Simulation summary

compound	space group	method	compression modulus [GPa]
PtCoAl	#194	MACE-MPA-0 (machine-learned potential)	218